Simulation summary

PbHgSe2, sheet / HSE03 (remark: doubtful) / ionization energy: 6.29 eV
MoSSe, sheet, -1.5% uniaxial strain in its plane, at right angles to a shortest lattice vector / HSE06@PBE (remark: doubtful) / ionization energy: 6.16 eV
Bi2Se3, sheet / PBE+D3(BJ) / ionization energy: 6.09 eV
CdZnCl4, sheet / PW91 / ionization energy: 7.93 eV